Calculated properties

| compound | space group | theory | root mean square displacement (RMSD) of Co along the crystallographic a axis at 298 K [Å] | r.m.s. amplitude of vibration of cobalt parallel to the b axis at 298 K [Å] | rms thermal displacement of Co atoms parallel to c at 298 K [Å] | root mean square displacement (RMSD) of Mn along the crystallographic a axis at 298 K [Å] | r.m.s. amplitude of vibration of manganese parallel to the b axis at 298 K [Å] | rms thermal displacement of Mn atoms parallel to c at 298 K [Å] |
|---|---|---|---|---|---|---|---|---|
| CoMnV4O12 | P1 | r2SCAN+U | 0.092 | 0.088 | 0.087 | 0.097 | 0.088 | 0.088 |